Computed values

[r2SCANh] triclinic Cu₁₆HgIn₈Al₈S₃₁ (P1, No. 1): volumetric mass density = 4.35 g/cm3
[r2SCAN meta-GGA] triclinic titanium nitride (Ti₂₉N₃₁) (P1̄, No. 2): elongation of the equilibrium morphology = 1, Wulff shape flatness = 1, percentage of total facet area from the dominant form in the equilibrium morphology = 33 %, Wulff-shape surface energy Σγ_hkl A_hkl/ΣA_hkl = 1.47 J/m2, energy of formation of a 5 nm nanocrystal = -1.769 eV per atom, sphericity of the equilibrium crystal shape = 0.81
[DFT (PBEsol)] orthorhombic yttrium iron silicide (YFe₁₁Si) (Imm2, No. 44): volumetric mass density = 7.78 g/cm3, energy relative to competing phases = 53 meV per atom, density of states at the Fermi level = 1.04 per eV per atom
[r2SCAN meta-GGA] monoclinic B₅C₂N₅ (Cm, No. 8): G = 95 GPa, Young's modulus = 230 GPa
[HSEsol] monoclinic Cd₁₅Zn₁₆GaPTe₃₁ (Cm, No. 8): ΔH_f = -0.5 eV per atom
[r2SCAN meta-GGA] Ni7Ga (Fm-3m), interstitial H: E_bind (single H interstitial) = 0.11 eV, ΔV_rel(H_i) = 2.4 Å³, difference in total cell magnetic moment (with minus without one interstitial H atom) = -0.27 Bohr magnetons, net moment loss −ΔM on addition of one H atom = 0.27 Bohr magnetons
[r2SCAN meta-GGA] hexagonal yttrium aluminum nitride (Y₁₅Al₄N₁₂) (P6₃/m, No. 176): ΔH_f = -1.6 eV per atom
[HSE06 hybrid DFT] RbAlSi (P4/nmm): calculated bandgap = 0.0 eV
[r2SCAN meta-GGA] monoclinic CdGe₃O₇ (C2, No. 5), (001) surface plane: surface energy = 0.6 J/m2
[r2SCAN+rVV10] monoclinic BiMo₂O₇(O₃) (P2₁/m, No. 11): volumetric mass density = 5.10 g/cm3, energy relative to competing phases = 133 meV per atom, cohesive energy E_c = 4.76 eV per atom
[r2SCAN meta-GGA] NiPtP6 (C2/m), (001) surface: surface energy = 0.8 J/m2
[r2SCAN+rVV10] monoclinic La₃AgSb₂Te₂ (Cc, No. 9), (110) surface plane (remark: may be polar): surface energy = 0.9 J/m2